crystal, symmetry, case, method, density of states within about 0.4 eV of the Fermi level [states/eV per atom]
Y₈SiTe₃Se₃, "R3̄m, #166", "neutral Si interstitial, 30-atom cell", PBEsol, 0.422